First-principles data

According to r²SCAN+rVV10, Rb2Sn3Cl8 in C2/m, No. 12 has a valence-band separation Ev1 − Ev2 of 0.12 eV.
According to r2SCAN, Y2Pd2In3 in C2/m, No. 12 has an abs. cross section per particle volume (small sphere in water, 400–700 nm) of 20 μm²/μm³ and an abs. cross section per particle volume (small sphere in water, 700–1350 nm) of 5.9 μm²/μm³.
According to r²SCAN+U, Cs4Ni3F10 in Cmce, No. 64 has an electron mass parallel to the a-axis of 8.2 m_e.
At the r²SCAN+U level, Sr2MnGe2O7 in P-421m shows a Curie–Weiss temperature of -9.3 K.